Computed values

When LaZnGe2 (Cmcm) is calculated with SevenNet-l3i5 (machine-learned potential), the shear modulus (Hill average) is 15.40 GPa, the Young's modulus (Hill average) is 43.18 GPa, the Poisson's ratio (Hill average) is 0.402, the longitudinal speed of sound in a polycrystal is 3.736 km/s, the transverse speed of sound in a polycrystal is 1.515 km/s and the elastic Debye temperature is 183.3 K.
We ran DFT (r2SCAN) on a sulfur-on-selenium substitution (next to 4 Cu) in Cu4TeSe5 (Pmmn) (on 1 of 20 sublattice sites) and found that its substitution energy is -0.20 eV.
When InGa2AlS6 (C2/c) is calculated with DFT (r2SCAN), the formation energy is -0.90 eV per atom.
We ran DFT (r2SCAN) on the Y3AgAl3Ge2(10-10) surface (P-62m) (film thickness 18.1 Å) and found that its density of states within about 0.2 eV of the Fermi level is 0.407 states/eV per atom.
When a neutral Te vacancy (site 5 of 7) in HfZr3SeTe7 (Pm) (24-atom cell) is calculated with r2SCAN+SOC, the density of states within about 0.4 eV of the Fermi level is 0.409 states/eV per atom.
When a neutral iridium-on-zirconium antisite in Mg3ZrIr4 (Im-3m) (supercell size: 32 atoms) is calculated with mBEEF, the density of states within about 0.4 eV of the Fermi level is 0.475 states/eV per atom.
We ran HISS on a two-dimensional crystal of arsenic triselenide (P-3m1) (1L) and found that its calculated smallest direct gap is 1.624 eV and its hole mass (harmonic mean over directions) is 0.463 m_e. Experimentally, bulk As2Se3 (phase not stated) has a smallest direct gap of 2.0 eV (single crystal, 300 K, optical absorption).
When Fe5S4 (I4/m) is calculated with DFT (PBEsol), the magnetic moment is 0.50 μB per atom.
When the Rb2RuCl5Br(100) surface (I4mm) (film thickness 10.6 Å) is calculated with hybrid DFT (HSE06), the ionization energy is 7.09 eV.
When TaMoS3Se (P3m1) is calculated with HSE06+D3(BJ), the density of states within about 0.4 eV of the Fermi level is 0.293 states/eV per atom.
We ran r2SCAN+rVV10 on the neutral cobalt vacancy in TaCo2Cu (P4/mmm) (32-atom simulation cell, with respect to the elemental phases) (remark: doubtful: it includes the strain energy of another functional's geometry) and found that its formation energy is 2.00 eV.
We ran PBEsol+D3 on the Hg2SeTe(100) surface (Pmn2_1) (film thickness 13.4 Å) (remark: doubtful: it includes the strain energy of another functional's geometry) and found that its surface energy is 0.38 J/m².
We ran DFT (LDA) on InGa3Al2N6 (P31m) and found that its calculated widest gap near the Fermi level is 2.201 eV and its calculated gap between filled and empty levels is 2.201 eV.
We ran r2SCAN+D3(BJ) on a sheet of HfS2 (R-3m) (1 layer) and found that its electron effective mass is 0.45 electron masses.
We ran rMS-RPBEl on TaW3Se5Te3 (P3m1) and found that its density of states within about 0.4 eV of the Fermi level is 0.270 states/eV per atom.
We ran hybrid DFT (HSE06) on a (10-10) film of Zr3O (about 8 Å thick, with S for the outermost O) and found that its calculated band gap is 0.00 eV.